{"compound": "monoclinic Cr12O17S", "space_group": "C2", "method": "r²SCAN+U", "formation energy [eV per atom]": -2.23}